1. calcium copper indium sulfide (Ca2CuInS4) in I-42m, tetragonal: DD-r2SCANH calculated electronic band gap 2.57 eV